PBEsol run on NbWGeSi3 (Pm) finished: density of states within about 0.4 eV of the Fermi level = 0.266 states/eV per atom
r2SCAN+SOC run on AuSn4 (C2/c), neutral interstitial N, supercell of 30 atoms finished: density of states within about 0.4 eV of the Fermi level = 0.363 states/eV per atom